Simulation summary

| Formula | Symmetry | Functional | Result |
|---|---|---|---|
| In₂MnZnF₆ | Fm3̄m | rev-vdW-DF2 | magnetic moment 0.50 μ_B/atom |
| Zr₃Cu₂ | I4/mmm | GGA-PBEsol | density of states within about 0.2 eV of the Fermi energy 0.746 states/eV per atom; polycrystalline shear modulus in the Voigt-Reuss-Hill approximation 47.99 GPa; VRH Young's modulus 126.7 GPa; single-crystal elastic constant C11 167.7 GPa; single-crystal elastic constant C12 77.14 GPa; single-crystal elastic constant C13 102.3 GPa |